{"compound": "amorphous SiCN:H dielectric whose H atomic fraction is 39% (represented by Si36N22C28H54)", "system": "one N2 molecule, at one cell's bottleneck, in a ring of 13 Si, 10 C and 3 N atoms, centred 1.78 Å from the nearest atom of the undisturbed glass, closest contact N to H 2.28 Å, at the transition state", "method": "r2SCAN+rVV10", "remark": "the glass is a bond-switching model", "Bader charge of the molecule [e]": -0.03, "bond length in the molecule [Å]": 1.112, "largest displacement of an atom of the glass [Å]": 2.53, "strain energy of the glass [eV]": 0.29}
{"compound": "a-Si:H (10% H, H12Si108 cell)", "system": "one N2 molecule, energetically preferred site in one glass model, centered 2.22 Å from the nearest atom of the unperturbed network, closest approach N–H at 2.42 Å, guest at rest", "method": "r2SCAN+rVV10", "remark": "a learned potential made the glass; for the intact gas, which may also react with the glass", "Bader charge of the molecule [e]": -0.11, "bond length in the molecule [Å]": 1.115, "largest displacement of an atom of the glass [Å]": 0.27, "strain energy of the glass [eV]": 0.09}
{"compound": "amorphous SiO2 (densified)", "system": "one NH3 molecule, TS geometry at one supercell's bottleneck, ringed by 8 Si and 8 O atoms and centred 1.9 Å from the nearest atom of the empty host, with a closest H–O contact of 1.99 Å", "method": "r2SCAN+rVV10", "remark": "the glass is a bond-switching model", "Bader charge of the molecule [e]": 0.03, "longest bond length in the molecule [Å]": 1.022, "largest displacement of an atom of the glass [Å]": 0.70, "strain energy of the glass [eV]": 1.01}
{"compound": "amorphous AlN", "system": "one H2 molecule, at one cell's lowest site, centred 2.04 Å from the nearest atom of the undisturbed glass, closest contact H to N 2.19 Å, at rest", "method": "r2SCAN+rVV10", "remark": "a learned potential made the glass; bonds of the glass change; for the intact gas, which may also react with the glass", "Bader charge of the molecule [e]": -0.07, "bond length in the molecule [Å]": 0.758, "largest displacement of an atom of the glass [Å]": 0.56, "strain energy of the glass [eV]": 0.08}
{"compound": "methylated silica glass (SiCOH) with three Si atoms per methyl group (simulation cell Si30C10O55H30)", "system": "one NO molecule, transition-state structure in one cell's limiting constriction, whose centre lies 1.45 Å from the nearest atom of the undistorted network, shortest contact 2.37 Å from guest N to host H", "method": "r2SCAN+rVV10", "remark": "the glass is a bond-switching model; the search can miss sites where the gas takes an electron or reacts", "Bader charge of the molecule [e]": -0.03, "share of the free molecule's spin that stays on it": 0.97, "bond length in the molecule [Å]": 1.166, "largest displacement of an atom of the glass [Å]": 1.09, "strain energy of the glass [eV]": 0.41}
{"compound": "ZrO2 in the amorphous state", "system": "one N2 molecule, TS geometry at one supercell's bottleneck, ringed by 5 Zr and 5 O atoms and centred 1.2 Å from the nearest atom of the empty host, with a closest N–O contact of 2.25 Å", "method": "r2SCAN+rVV10", "remark": "a learned potential made the glass; bonds of the glass change; for the intact gas, which may also react with the glass; a lower path may be missing", "Bader charge of the molecule [e]": -0.21, "bond length in the molecule [Å]": 1.129, "largest displacement of an atom of the glass [Å]": 1.41, "strain energy of the glass [eV]": 2.50, "strain energy that stays once the gas is removed [eV]": 0.10}
{"compound": "SiO2 (amorphous, Si:OH = 6:1, model formula Si36O75H6)", "system": "one N2 molecule, TS geometry at one supercell's bottleneck, ringed by 10 Si and 10 O atoms and centred 2.31 Å from the nearest atom of the empty host, with a closest N–O contact of 2.62 Å", "method": "r2SCAN+rVV10", "remark": "the glass is a bond-switching model; the top is approximate, as no saddle converged", "Bader charge of the molecule [e]": -0.01, "bond length in the molecule [Å]": 1.112, "largest displacement of an atom of the glass [Å]": 0.66, "strain energy of the glass [eV]": 0.26}
{"compound": "porous organosilica glass (SiCOH) with Me/Si = 2/3 (simulation cell: Si27C18O45H54)", "system": "one CO2 molecule, transition-state structure in one cell's limiting constriction, whose centre lies 2.64 Å from the nearest atom of the undistorted network, shortest contact 2.75 Å from guest C to host H", "method": "r2SCAN+rVV10", "remark": "the glass is a bond-switching model; one of the path's saddles is unconfirmed, so the barrier may be too low; a lower path may be missing", "Bader charge of the molecule [e]": -0.01, "longest bond length in the molecule [Å]": 1.169, "largest displacement of an atom of the glass [Å]": 0.35, "strain energy of the glass [eV]": 0.01}